Computed values

Crystal; Symmetry; System; Theory; Remark; Result
orthorhombic La2RuCuZn4; Amm2; -; DFT-HSE06; -; DOS within ~0.2 eV of EF 0.412 states/eV per atom
monoclinic InB3P4; Cm; -; r2SCAN+rVV10; -; DOS within ~0.2 eV of EF 0.036 states/eV per atom
tetragonal CaSc2AlO; P4/mmm; -; HSE12s; -; "DOS within ~0.2 eV of EF 0.453 states/eV per atom; Hill shear modulus 60.87 GPa; Hill-averaged Young's modulus 148.5 GPa; elastic constant C11 154.5 GPa; elastic constant C12 84.97 GPa; elastic constant C13 37.90 GPa"
ZrTiFe2; P4/mmm; -; DFT (LDA); -; DOS within ~0.2 eV of EF 0.531 states/eV per atom
orthorhombic Ta3GaC; Cmcm; -; r2SCAN+SOC; -; DOS within ~0.2 eV of EF 0.327 states/eV per atom
monoclinic Ti2Cu3; C2/m; -; DFT-PBEsol; -; "DOS within ~0.2 eV of EF 0.752 states/eV per atom; Hill shear modulus 48.89 GPa; Hill-averaged Young's modulus 132.0 GPa; Poisson's ratio νH in the Hill approximation 0.350; isotropic aggregate VP 5.460 km s⁻¹; speed of sound (shear waves, polycrystal) 2.624 km s⁻¹"
Nb4Li3; P6/mmm; -; DFT-r2SCAN; doubtful; DOS within ~0.2 eV of EF 1.001 states/eV per atom
cubic CaLiYIn; F-43m; lattice fixed to that of CaLiScIn; DFT-PBEsol; -; "DOS within ~0.2 eV of EF 0.638 states/eV per atom; average electron speed at the Fermi level 3.507 10⁵ m/s"
ZrAl2Si2; P-3m1; -; DFT-HSE06; -; DOS within ~0.2 eV of EF 0.184 states/eV per atom
hexagonal CuAg; P-6m2; lattice fixed to that of PdAg; DFT (LDA); -; "DOS within ~0.2 eV of EF 0.319 states/eV per atom; average electron speed at the Fermi level 11.18 10⁵ m/s"
Sc2Ti3N4; P-3m1; -; DFT-PBEsol; doubtful; DOS within ~0.2 eV of EF 0.429 states/eV per atom
tetragonal Zn2AuCu; P4/mmm; -; OFR2; -; "DOS within ~0.2 eV of EF 0.246 states/eV per atom; average electron speed at the Fermi level 12.17 10⁵ m/s"
HfCuNiAl; P63mc; -; r2SCAN+SOC; -; DOS within ~0.2 eV of EF 0.521 states/eV per atom
rhombohedral Zr2InAs; R3m; -; mBEEF; -; "DOS within ~0.2 eV of EF 0.499 states/eV per atom; average electron speed at the Fermi level 3.900 10⁵ m/s"
TaWSe3Te; P3m1; +3% biaxial strain in the (0001) plane; TASK; -; DOS within ~0.2 eV of EF 0.420 states/eV per atom
tetragonal V2Pt3Zn; P4/mmm; -1.5% strain applied along the [001] axis; r2SCAN+SOC; -; "DOS within ~0.2 eV of EF 0.584 states/eV per atom; elastic strain energy 2.610 meV/atom; uniaxial normal stress (compression negative) -3.873 GPa"
rhombohedral Co2GaBiO6; R3; -; DFT (LDA); not the ground state; "DOS within ~0.2 eV of EF 0.788 states/eV per atom; spin polarization around the Fermi energy -36.74 %; highest spin moment of any atom 2.378 μ_B"
hexagonal MnAuGa; P6_3/mmc; -; DFT-PBEsol; -; "DOS within ~0.2 eV of EF 0.571 states/eV per atom; spin polarization around the Fermi energy -44.69 %; highest spin moment of any atom 3.548 μ_B"
tetragonal RhPd3; I4/mmm; lattice fixed to that of RhCu3; HSE12s; -; "DOS within ~0.2 eV of EF 0.863 states/eV per atom; average electron speed at the Fermi level 4.264 10⁵ m/s"
tetragonal Au4Zn2Al; I4/mmm; -; vdW-DF-cx; doubtful: it relaxed to a cell whose proportions differ from the given one's by over 8%; DOS within ~0.2 eV of EF 0.295 states/eV per atom
AuAsTe4; C2/m; at 3 GPa; DFT-r2SCAN; -; DOS within ~0.2 eV of EF 0.452 states/eV per atom
tetragonal Zr6AlSn; P4/mmm; -; optB88-vdW; -; DOS within ~0.2 eV of EF 0.919 states/eV per atom
B11 TiAg; P4/nmm; +2.4% shear deformation between [100] and [001]; optB88-vdW; -; "DOS within ~0.2 eV of EF 0.520 states/eV per atom; average electron speed at the Fermi level 3.623 10⁵ m/s; elastic strain energy 1.634 meV/atom; τ 1.291 GPa"
tetragonal SrCu2P; I-4m2; -; r2SCAN+rVV10; -; "DOS within ~0.2 eV of EF 0.467 states/eV per atom; average electron speed at the Fermi level 4.026 10⁵ m/s"
rhombohedral InAl3AsBi3; R3m; lattice fixed to that of InAl3AsSb3; DFT-PBEsol; -; DOS within ~0.2 eV of EF 0.087 states/eV per atom
orthorhombic tin ditelluride; Pnnm; -; DFT-HSE06; -; DOS within ~0.2 eV of EF 0.142 states/eV per atom
hexagonal iridium diboride; P6_3/mmc; -; DFT-PBEsol; -; "DOS within ~0.2 eV of EF 0.391 states/eV per atom; intraband plasma frequency ωp (isotropic average) 5.928 eV; bare in-plane plasma frequency ωp,ab 4.977 eV; Drude ħω_p (c-axis component) 7.476 eV; orientationally averaged ρλ figure of merit 8.369 10⁻¹⁶ Ω m²; ρ0λ within the basal plane 11.72 10⁻¹⁶ Ω m²"
tetragonal Sc2PSe; P4/mmm; -; WC+SOC; -; "DOS within ~0.2 eV of EF 0.390 states/eV per atom; average electron speed at the Fermi level 6.312 10⁵ m/s"
CuAuAgIn; P42/mmc; -; DFT-r2SCAN; -; DOS within ~0.2 eV of EF 0.278 states/eV per atom
WMo; P42/mmc; -; DFT-PBEsol; -; DOS within ~0.2 eV of EF 0.497 states/eV per atom
tetragonal Hf2Pd3Ag; P4mm; -; DFT-r2SCAN; -; DOS within ~0.2 eV of EF 0.341 states/eV per atom
hexagonal ZrTaSi; P-62m; lattice fixed to that of ZrMoSi; DFT-HSE06; -; DOS within ~0.2 eV of EF 0.847 states/eV per atom